* Br$_2$Cl$_4$InSr$_2$Tl [P1]: MACE-MPA-0 (machine-learned potential) ΔH$_f$ -1.89 eV per atom
* HgMg$_2$Te$_6$Zn$_3$ [P3m1]: r2SCAN ΔH$_f$ -0.65 eV per atom
* AlAu$_2$Mg [P6$_3$/mmc]: LDA ΔH$_f$ -0.57 eV per atom
* Ga$_2$MgRu$_2$Zn [P$\bar{3}$m1]: r2SCAN+SOC ΔH$_f$ -0.21 eV per atom
* Heusler InPt$_2$Sc: HSE06 (remark: doubtful: it includes the strain energy of another functional's geometry) ΔH$_f$ -1.11 eV per atom
* Pb$_3$PtSeTe$_3$ [R3m]: r2SCAN ΔH$_f$ -0.37 eV per atom
* As$_2$Ca$_4$MgP$_2$Zn [Cm]: MACE-MPA-0 (machine-learned potential) ΔH$_f$ -1.02 eV per atom
* Al4P3Sb [I-42m]: PBEsol ΔH$_f$ -0.43 eV per atom